Computed values

## chromium nitride (Cr₃N₂) (R3̄c), (0001) slab, 4.7 Å thick layer
r²SCAN results
density of states N(E) averaged over approximately E_F ± 0.2 eV: 0.749 states/eV per atom

## Fe-Pd-Ni compound Fe₂PdNi₆ (C2/m), (001) slab, 21.4 Å thick layer
LDA results
density of states N(E) averaged over approximately E_F ± 0.2 eV: 1.178 states/eV per atom
spin polarization around the Fermi energy: -72.21 %
highest spin moment of any atom: 2.841 Bohr magnetons